* monoclinic gallium oxide, substitutional indium on the gallium site (In<sub>Ga</sub>), q = 0, 6-fold coordinated Ga site, host Ga–O bond lengths 1.94–2.07 Å: r²SCAN Bader charge of O (mean over 3 atoms 2.1 Å from the defect's centre) -1.29 e, Bader charge of O (mean over 3 atoms 2.2 Å from the defect's centre) -1.31 e, Bader charge of Ga (mean over 2 atoms 3.1 Å from the defect's centre) 2.00 e, Bader charge of Ga (mean over 2 atoms 3.2 Å from the defect's centre) 2.00 e, Bader charge of Ga (mean over 3 atoms 3.3 Å from the defect's centre) 1.91 e, Bader charge of O (one atom 3.3 Å from the defect's centre) -1.30 e
* (101)-oriented α-cristobalite SiO<sub>2</sub> with a single-silanol surface concentration of 4.9 × 10¹⁴ cm⁻², surface O atom (bonded to Si, and to Si of the adsorbate; 0.1 Å above the adsorbate-free surface's top heavy atom) beside the adsorbed product of the step O-SiH2(NEt2)* → O-SiH2(NHEt)* + CH2=CH2 (earlier: SiH2(NEt2)2 binds at O-H and loses NEt2 as HNEt2), adsorbate coverage of 0.61 per nm²: r²SCAN on r²SCAN+rVV10 geometries (remark: the product may have lower forms) Bader charge of O (ground state) -1.63 e, Bader charge of O (with the core hole, counting its charge) -0.90 e
* α-Al2O3 [R-3c], interstitial H, charge +1: r²SCAN Bader charge of O (mean over 2 atoms 3.2 Å from the defect's centre) -1.67 e, Bader charge of O (one atom 3.7 Å from the defect's centre) -1.67 e
* InGaZnO4 [P2/m], Zn on Ga's site next to a vacancy of O, Ga and Zn ordered in rows, charge -1, on the O site with 2 Ga at 1.88 to 2.15 Å and 2 Zn at 1.97 Å, atom: O with 1 Ga at 1.86 Å and 3 Zn at 1.95 to 2.20 Å, 2.1 Å from the defect: r²SCAN Bader charge of O (ground state) -1.29 e, change in the Bader charge of O (from the perfect crystal) 0.01 e
* hydroxylated monoclinic HfO2(-111), with 2.3 terminal OH and 2.3 bridging OH per nm², surface O atom (bonded to 3 Hf, and to Hf of the adsorbate; 1.0 Å below the adsorbate-free surface's top heavy atom) beside the adsorbed product of the step O-H* + O-Hf(OMe)3* → (O)2Hf(OMe)2* + MeOH (earlier: Hf(OMe)4 monomer binds at O-H and loses OMe as MeOH), coverage 0.76 per nm²: r²SCAN on r²SCAN+rVV10 geometries (remark: the product may have lower forms) Bader charge of O (ground state) -1.36 e, Bader charge of O (with the core hole, counting its charge) -0.82 e
* (111)-oriented TiN with O on every N site of the next growth layer and H attached to one of every three such O atoms, surface O atom (bonded to 3 Ti, and to Hf of the adsorbate; level with the adsorbate-free surface's top heavy atom; one of 3 alike) beside the adsorbed product of the step O-H* + HfCl4 → O-HfCl3* + HCl, adsorbate coverage of 1.08 per nm²: r²SCAN on r²SCAN+rVV10 geometries (remark: an idealized termination; the product may have lower forms) Bader charge of O (ground state) -1.30 e, Bader charge of O (with the core hole, counting its charge) -0.84 e
* ordered Hf<sub>0.5</sub>Zr<sub>0.5</sub>O<sub>2</sub> [Pc, no. 7], gallium-vacancy pair (Ga<sub>Hf</sub>–Va<sub>O</sub>), polar orthorhombic phase, Hf and Zr in alternate (001) planes, charge +1, on the O site with 2 Hf at 2.04 to 2.14 Å and 1 Zr at 2.17 Å, atom: O with 1 Ga at 1.96 Å, 2 Zr at 2.20 to 2.33 Å and 1 Hf at 2.44 Å, 2.0 Å from the defect: r²SCAN Bader charge of O (ground state) -1.35 e, change in the Bader charge of O (from the perfect crystal) 0.00 e
* hydroxylated wurtzite ZnO(0001) (5.6 bridging OH/nm²), surface O atom (bonded to H and Zn, and to Ga of the adsorbate; 0.7 Å above the adsorbate-free surface's top heavy atom; one of 2 alike) beside reacted GaMe3 (split into C2H6Ga (on O) and CH3 (on Zn)), adsorbate coverage of 0.92 per nm²: r²SCAN on r²SCAN+rVV10 geometries (remark: the slab has an unscreened polarization field; other products may be lower) Bader charge of O (ground state) -1.30 e, Bader charge of O (with the core hole, counting its charge) -1.02 e, range of the initial-state O 1s shifts over the like atoms (highest less lowest) 0.24 eV
* monoclinic ZrO2 [P21/c], C on O's site next to Si on Zr's site, charge -2, on the O site with 4 Zr at 2.15 to 2.27 Å: r²SCAN Bader charge of O (one atom 2.8 Å from the defect's centre) -1.29 e, Bader charge of Zr (one atom 2.8 Å from the defect's centre) 2.56 e, Bader charge of O (one atom 3.2 Å from the defect's centre, the lower in value of 2 sorts there) -1.36 e, Bader charge of O (one atom 3.2 Å from the defect's centre, the higher in value of 2 sorts there) -1.30 e, Bader charge of O (one atom 3.4 Å from the defect's centre) -1.37 e, Bader charge of Zr (one atom 3.5 Å from the defect's centre) 2.62 e
* 4H-SiC(0001), with one OH on each top Si atom, O atom (bonded to O of the surface; accepting 2 H bonds from O) of adsorbed atomic O, coverage 1.02 per nm²: r²SCAN on r²SCAN+rVV10 geometries (remark: an idealized termination; at best metastable, as a reacted form is lower; less sure, as electrons probably drifted into a level that the hole pulls down) Bader charge of O (with the core hole, counting its charge) -0.23 e, adsorbate's gain of Bader electrons with the core hole (which overstates the charge transfer) 0.72
* molybdenum disilicide [I4/mmm, no. 139], O on Si's site at the stacking fault on (110), R = 1/4[1-11]: r²SCAN Bader charge of O (on the site nearest the fault plane) -1.50 e, distance from O to its nearest atom (on the site nearest the fault plane) 1.661 Å, Bader charge of O (far from the fault) -1.41 e, distance from O to its nearest atom (far from the fault) 1.748 Å, relaxation volume (far from the fault) 0.0 Å³
* diamond-cubic germanium [Fd-3m, no. 227], sulfur-oxygen pair (S<sub>Ge</sub>–O<sub>i</sub>), at the measured lattice, charge +2, atom: O with 2 Ge at 1.76 to 1.81 Å, part of the defect: r²SCAN Bader charge of O (ground state) -1.21 e
* sinoite (disilicon dinitride oxide), antisite oxygen on the nitrogen sublattice (O<sub>N</sub>), charge state -1: r²SCAN (remark: the vacancy's electrons may be shared out unevenly) Bader charge of O (one atom 0.6 Å from the defect's centre) -1.65 e, Bader charge of Si (one atom 1.4 Å from the defect's centre) 2.77 e, Bader charge of Si (one atom 1.8 Å from the defect's centre) 3.15 e, Bader charge of Si (one atom 2.2 Å from the defect's centre) 2.02 e, Bader charge of O (one atom 2.5 Å from the defect's centre) -1.61 e, Bader charge of N (one atom 2.6 Å from the defect's centre) -2.29 e
* cuprite (cuprous oxide), substitutional sodium on the copper site (Na<sub>Cu</sub>), charge state 0: r²SCAN Bader charge of O (mean over 2 atoms 2.1 Å from the defect's centre) -1.14 e, Bader charge of Cu (mean over 8 atoms 3.1 Å from the defect's centre) 0.54 e, Bader charge of Cu (mean over 4 atoms 3.2 Å from the defect's centre) 0.54 e, Bader charge of O (mean over 5 atoms 3.5 Å from the defect's centre) -1.11 e
* bare Pnma-NiSi(010) (shortest cell edge along b), O atom (bonded to C, and to Si of the surface) of intact adsorbed CF3COOH, adsorbate coverage of 0.89 per nm²: r²SCAN on r²SCAN+rVV10 geometries (remark: the thin slab distorts; the surface is metastable, as it has a lower form; at best metastable, as a reacted form is lower) Bader charge of O (ground state) -1.39 e, Bader charge of O (with the core hole, counting its charge) -0.83 e, adsorbate's gain of Bader electrons with the core hole (which overstates the charge transfer) 0.42
* Ru(0001)-(2×2) with 0.25 ML of O in hcp sites, surface O atom (bonded to Ru, and to 2 Si of the adsorbate; 1.1 Å above the adsorbate-free surface's top heavy atom) beside reacted Si2H6 (split into 2 × SiH2 (on O and Ru) and 2 × H (on Ru)), adsorbate coverage of 0.99 per nm²: r²SCAN on r²SCAN+rVV10 geometries (remark: other products may be lower) Bader charge of O (ground state) -1.56 e, Bader charge of O (with the core hole, counting its charge) -0.97 e
* O-enriched TiN(001)/monoclinic HfO<sub>2</sub>(010)/TiN(001) heterostructure (O excess of 3.7 nm⁻²), O atom (bonded to 2 Hf at 2.08 to 2.14 Å and 1 Ti at 2.08 Å; 2.5 Å from the defect's centre; 2.0 Å into the monoclinic HfO2(010) from the electrode's outer plane) at an O vacancy (2.0 Å into the monoclinic HfO2(010) from the electrode's outer plane) in a stack: r²SCAN (remark: one small model of the interface; a lower structure may be missing) Bader charge of O (ground state) -1.34 e, gain of electrons on the atom with a core hole (in the bands within about 1 eV of the Fermi level) 0.00
* alpha-quartz germanium dioxide [P3<sub>1</sub>21, no. 152], substitutional phosphorus on the germanium site (P<sub>Ge</sub>), charge +1, atom: O with 1 P at 1.55 Å and 1 Ge at 1.80 Å, 1.5 Å from the defect: r²SCAN Bader charge of O (ground state) -1.45 e, change in the Bader charge of O (from the perfect crystal) -0.19 e
* rutile tin dioxide [P4<sub>2</sub>/mnm, no. 136], substitutional yttrium on the tin site (Y<sub>Sn</sub>), charge -1, atom: O with 2 Sn at 2.00 to 2.02 Å and 1 Y at 2.21 Å, 2.2 Å from the defect: r²SCAN Bader charge of O (ground state) -1.33 e, change in the Bader charge of O (from the perfect crystal) -0.04 e
* clean Si<sub>0.5</sub>Ge<sub>0.5</sub>(100)-p(2×2) with buckled dimers, O atom (bonded to C, and to Si of the surface) of intact adsorbed acetic acid, adsorbate coverage of 0.82 per nm²: r²SCAN on r²SCAN+rVV10 geometries (remark: one random arrangement of the alloy; less sure, as electrons probably drifted into a level that the hole pulls down) Bader charge of O (with the core hole, counting its charge) -0.82 e, adsorbate's gain of Bader electrons with the core hole (which overstates the charge transfer) 0.33